DFT results

Task: estimate the r²SCAN with a full core hole result for a hydroxyl's O at interstitial H (charge +1) in a-InGaZnO (In:Ga:Zn = 1:3:6) (remark: such values missed their lab check; a learned potential made the glass; some sites aren't minima in HSE06; some sites include a lasting rearrangement of the glass).
Answer: shift of the onset of the O K-edge absorption (relative to the same atom without the defect, mean over the 3 sites where it's bonded to 1 In and 1 Zn) 1.81 eV, shift of the onset of the O K-edge absorption (relative to the same atom without the defect, mean over the 6 sites where it's bonded to 1 In and 2 Zn) 1.62 eV, shift of the onset of the O K-edge absorption (relative to the same atom without the defect, mean over the 8 sites where it's bonded to 3 Zn) 1.90 eV, shift of the centroid of the O K-edge absorption (relative to the same atom without the defect, mean over 31 sites) 0.92 eV, shift of the centroid of the O K-edge absorption (relative to the same atom without the defect, lowest of 31 sites) 0.57 eV and shift of the centroid of the O K-edge absorption (relative to the same atom without the defect, highest of 31 sites) 1.38 eV

Task: estimate the LAK with a full core hole on r²SCAN geometries result for an O atom (neighbours Zn at 2.04 Å (which has 5 O), In at 2.07 Å (4 O), In at 2.12 Å (5 O), Zn at 2.14 Å (5 O); 2.73 Å from the defect) at an O vacancy (charge 0; the missing O was bonded to 2 In and 1 Zn; nearest metals In at 1.7 Å, In at 2.2 Å, Zn at 2.4 Å, In at 3.0 Å and In at 3.1 Å) in a-InGaZnO (In:Ga:Zn = 2:1:3) (remark: such values missed their lab check; a learned potential made the glass).
Answer: shift of the onset of the O K-edge absorption (relative to the same atom without the defect) -0.55 eV and shift of the centroid of the O K-edge absorption (relative to the same atom without the defect) 0.04 eV

Q: What does r²SCAN with half a core hole give for an O atom (neighbours Ga at 1.91 Å (which has 4 O), Ga at 2.12 Å (4 O), In at 2.15 Å (5 O), In at 2.57 Å (6 O); 2.4 Å from the defect) at an O vacancy (charge 0; the missing O was bonded to 2 In and 2 Ga; nearest metals In at 1.9 Å, Ga at 1.9 Å, Ga at 2.4 Å, In at 2.4 Å and In at 3.6 Å) in a-InGaZnO (In:Ga:Zn = 2:3:1) (remark: such values missed their lab check; a learned potential made the glass)?
A: The shift of the onset of the O K-edge absorption (relative to the same atom without the defect) is -0.32 eV and the shift of the centroid of the O K-edge absorption (relative to the same atom without the defect) is -0.52 eV.

Task: estimate the r²SCAN with a full core hole result for an O atom (of a hydroxyl; neighbours Ga at 1.87 Å (which has 4 O), Ga at 1.99 Å (5 O); H at 0.969 Å; 0.97 Å from the defect) at interstitial H (charge +1; as a hydroxyl; nearest metals Ga at 2.4 Å, Ga at 2.5 Å, Ga at 2.6 Å, Ga at 3.0 Å and Ga at 3.4 Å) in amorphous ternary oxide containing indium and gallium in a mole ratio of 1 to 5 (remark: such values missed their lab check; a learned potential made the glass).
Answer: shift of the onset of the O K-edge absorption (relative to the same atom without the defect) 1.44 eV and shift of the centroid of the O K-edge absorption (relative to the same atom without the defect) 0.65 eV

Q: What does r²SCAN with half a core hole give for an O atom (neighbours Ga at 1.86 Å (which has 4 O), In at 2.25 Å (4 O), Zn at 2.25 Å (4 O), In at 2.29 Å (6 O); 2.45 Å from the defect) at an O vacancy (charge 0; the missing O was bonded to 1 In, 1 Ga and 1 Zn; nearest metals Ga at 1.5 Å, In at 1.7 Å, Zn at 2.0 Å, Ga at 3.1 Å and Zn at 3.5 Å) in a-InGaZnO (In:Ga:Zn = 2:1:1) (remark: such values missed their lab check; a learned potential made the glass)?
A: The shift of the onset of the O K-edge absorption (relative to the same atom without the defect) is -0.11 eV and the shift of the centroid of the O K-edge absorption (relative to the same atom without the defect) is -0.22 eV.

Task: estimate the LAK with a full core hole on r²SCAN geometries result for an O atom (of a hydroxyl; neighbours Ga at 2.04 Å (which has 5 O), In at 2.26 Å (5 O), In at 2.42 Å (6 O); H at 0.976 Å; 0.98 Å from the defect) at interstitial H (charge +1; as a hydroxyl; nearest metals Ga at 2.5 Å, In at 2.8 Å, In at 2.9 Å, In at 3.0 Å and In at 3.0 Å) in InGaZnO4 (amorphous, low density, 4.75 g/cm³) (remark: such values missed their lab check; a learned potential made the glass; includes a lasting rearrangement of the glass).
Answer: shift of the onset of the O K-edge absorption (relative to the same atom without the defect) 1.92 eV and shift of the centroid of the O K-edge absorption (relative to the same atom without the defect) 0.91 eV

Task: estimate the r²SCAN with a full core hole result for an O atom (of a hydroxyl; neighbours Zn at 1.98 Å (which has 4 O), Zn at 2.00 Å (4 O), Zn at 2.13 Å (4 O); H at 0.968 Å; 0.97 Å from the defect) at interstitial H (charge +1; as a hydroxyl; nearest metals Zn at 2.5 Å, Zn at 2.5 Å, Zn at 2.6 Å, Zn at 2.7 Å and Zn at 2.8 Å) in amorphous In-Zn oxide (In:Zn = 1:5) (remark: such values missed their lab check; a learned potential made the glass; includes a lasting rearrangement of the glass).
Answer: shift of the onset of the O K-edge absorption (relative to the same atom without the defect) 1.11 eV and shift of the centroid of the O K-edge absorption (relative to the same atom without the defect) 1.11 eV

Q: What does r²SCAN with a full core hole give for an O atom (neighbours Ga at 1.83 Å (which has 4 O), Ga at 1.92 Å (4 O), Ga at 1.96 Å (5 O), Zn at 2.39 Å (5 O); 3.71 Å from the defect) at an O vacancy (charge +2; the missing O was bonded to 3 Ga; nearest metals Ga at 1.9 Å, Ga at 2.6 Å, Ga at 2.8 Å, Ga at 3.0 Å and Ga at 3.0 Å) in amorphous ternary oxide containing gallium and zinc in a mole ratio of 5 to 1 (remark: such values missed their lab check; a learned potential made the glass; includes a lasting rearrangement of the glass)?
A: The shift of the onset of the O K-edge absorption (relative to the same atom without the defect) is 0.79 eV and the shift of the centroid of the O K-edge absorption (relative to the same atom without the defect) is 0.10 eV.

Q: What does r²SCAN with a full core hole give for the O atom (of those within 4 Å) whose 1s level changes most at an O vacancy (charge 0) in a-InGaZnO (In:Ga:Zn = 5:1:6) (remark: such values missed their lab check; a learned potential made the glass; some sites may ionize in a larger cell; some sites include a lasting rearrangement of the glass)?
A: The shift of the onset of the O K-edge absorption (relative to the same atom without the defect, mean over the 3 sites where it's bonded to 1 Ga and 3 Zn) is -0.24 eV, the shift of the onset of the O K-edge absorption (relative to the same atom without the defect, mean over the 3 sites where it's bonded to 2 In, 1 Ga and 1 Zn) is -0.30 eV, the shift of the onset of the O K-edge absorption (relative to the same atom without the defect, mean over the 5 sites where it's bonded to 1 In and 3 Zn) is -0.06 eV, the shift of the centroid of the O K-edge absorption (relative to the same atom without the defect, mean over 26 sites) is -0.01 eV, the shift of the centroid of the O K-edge absorption (relative to the same atom without the defect, lowest of 26 sites) is -0.44 eV and the shift of the centroid of the O K-edge absorption (relative to the same atom without the defect, highest of 26 sites) is 0.32 eV.

Task: estimate the LAK with a full core hole on r²SCAN geometries result for an O atom (neighbours In at 2.12 Å (which has 4 O), In at 2.13 Å (4 O), In at 2.28 Å (6 O), In at 2.40 Å (6 O); 2.31 Å from the defect) at an O vacancy (charge +2; the missing O was bonded to 2 In and 2 Zn; nearest metals Zn at 2.1 Å, In at 2.2 Å, In at 2.4 Å, Zn at 3.1 Å and In at 3.8 Å) in amorphous In-Ga-Zn oxide (In:Ga:Zn = 3:1:1) (remark: such values missed their lab check; a learned potential made the glass).
Answer: shift of the onset of the O K-edge absorption (relative to the same atom without the defect) -0.77 eV and shift of the centroid of the O K-edge absorption (relative to the same atom without the defect) -0.38 eV

Q: What does LAK with a full core hole on r²SCAN geometries give for an O atom (neighbours Zn at 2.02 Å (which has 4 O), Zn at 2.06 Å (4 O), Zn at 2.08 Å (4 O), In at 2.13 Å (5 O); 2.32 Å from the defect) at an O vacancy (charge +2; the missing O was bonded to 3 In and 2 Zn; nearest metals Zn at 2.2 Å, In at 2.4 Å, In at 2.4 Å, Zn at 2.4 Å and In at 2.6 Å) in amorphous ternary oxide containing indium and zinc in a mole ratio of 1 to 2 (remark: such values missed their lab check; a learned potential made the glass)?
A: The shift of the onset of the O K-edge absorption (relative to the same atom without the defect) is 0.32 eV and the shift of the centroid of the O K-edge absorption (relative to the same atom without the defect) is -0.26 eV.

Q: What does r²SCAN with a full core hole give for an O atom (neighbours In at 2.08 Å (which has 4 O), In at 2.10 Å (6 O), In at 2.11 Å (5 O), In at 2.23 Å (6 O); 2.82 Å from the defect) at an O vacancy (charge +2; the missing O was bonded to 4 In; nearest metals In at 2.4 Å, In at 2.6 Å, In at 2.6 Å, In at 2.7 Å and Ga at 3.8 Å) in a-InGaZnO (In:Ga:Zn = 3:2:1) (remark: such values missed their lab check; a learned potential made the glass)?
A: The shift of the onset of the O K-edge absorption (relative to the same atom without the defect) is -0.06 eV and the shift of the centroid of the O K-edge absorption (relative to the same atom without the defect) is -0.01 eV.